First-principles data

[DFT-HSE06] CsVN2 (Fd-3m, No. 227): lattice parameter a = 8.273 Å, ρ = 4.971 g/cm3, average nearest-neighbour interatomic distance = 2.201 Å